Calculated properties

r2SCAN predicts that Zn$_2$In$_2$NbN$_5$ (space group R$\bar{3}$m) has an enthalpy of formation of -0.2 eV/atom.
r2SCAN predicts that the (0001) surface of Ti2Sn (space group P63/mmc) has a work function Φ of 3.5 eV.
r2SCAN gives Y$_5$N$_4$ (space group P$\bar{3}$m1) (remark: the magnetic order is undecided) a site magnetic moment (max.) of 0.10 μ_B and a μ$_{0M}$ of 0.02 T.
r2SCAN predicts that VN (vanadium nitride) (space group P6$_3$/mmc) has an enthalpy of formation of -1.2 eV/atom. Experiment gives VN (Fm-3m) a formation enthalpy of -217 kJ/mol (298 K).
r2SCAN+U predicts that CuCoO2 (space group R-3m) has a bulk modulus B of 201 GPa.
r2SCAN+U predicts that Zn$_5$Fe$_2$O$_8$ (space group R3m) has an enthalpy of formation of -1.7 eV/atom.
r2SCAN+rVV10 predicts that La$_4$NiSb$_5$ (space group P2$_1$/c) has an enthalpy of formation of -1.2 eV/atom.
r2SCAN gives Ba$_2$MnAlN$_3$ (space group P$\bar{1}$) a site magnetic moment (max.) of 3.59 μ_B, a μ$_{0M}$ of 0.00 T and an energy gain of the FM state over the most stable alternative spin configuration of -199 meV per magnetic atom.
r2SCAN predicts that Ba$_2$Ti$_2$O$_5$ (space group P4/mmm) has a modulus of rigidity of 84 GPa and a modulus of elasticity in tension of 208 GPa.
r2SCAN predicts that Ba$_2$Sc$_2$Se$_5$ (space group Cmcm) has an enthalpy of formation of -2.1 eV/atom.
r2SCAN predicts that NaReSiO6 (space group P312) has a net magnetization of 0.0 Bohr magnetons per atom.
r2SCAN+U gives Zn$_2$CoF$_6$ (space group C2) an enthalpy of formation of -2.5 eV/atom.
r2SCAN gives Sr$_4$Ca$_4$Ti$_3$Ge$_5$O$_{24}$(10$\bar{1}$) (space group P1) a surface energy per unit area of 1.3 J/m2.
r2SCAN gives Ti$_4$Mn$_4$N (space group P4/mmm) (remark: the magnetic order is undecided) a site magnetic moment (max.) of 3.28 μ_B, a μ$_{0M}$ of 0.00 T and a magnitude of the spin polarization at the Fermi level of 0.00 %.
r2SCAN+rVV10 gives AlHTe (space group P2$_1$/c) a ρ of 4.10 g/cm^3, an E$_{hull}$ (compound itself excluded from the hull) of 27 meV per atom and an energy of cohesion of 3.16 eV/atom.
RPBE gives Ta30Ir7Cu3 (space group Pmmm) (compare: mixture) a volume V from the Hammer–Hansen–Nørskov functional (RPBE) of 17.41 Å3/atom and a RPBE enthalpy of formation ΔH$_f$ at 0 K of -0.305 eV/atom.
r2SCAN+rVV10 predicts that PdTeO$_4$ (space group P2/m) has a V/N of 13 Å3/atom.
r2SCAN+rVV10 predicts that Bi2SiS5 (space group P21/c) has a V/N of 25 Å3/atom.
r2SCAN gives Pd3Ge2O5 (space group Cmmm) a V/N of 12 Å3/atom.
r2SCAN predicts that In$_2$MoO$_6$ (space group P2/c) has a V/N of 12 Å3/atom.
r2SCAN+rVV10 predicts that Sc$_2$Au$_3$P$_4$ (space group R$\bar{3}$m) has a net magnetization of 0.0 Bohr magnetons per atom.
r2SCAN gives Ga$_4$Si (space group I4$_1$/a) a ρ of 5.41 g/cm^3, an E$_{hull}$ (compound itself excluded from the hull) of 227 meV per atom, an energy of cohesion of 2.98 eV/atom and an electronic density of states at the Fermi level N(E$_F$) of 0.25 per eV per atom.
r2SCAN predicts that B2 RhIn has a net magnetization of 0.0 Bohr magnetons per atom.
r2SCAN+U predicts that MnGeBO$_5$ (space group Pnnm) has a V/N of 10 Å3/atom.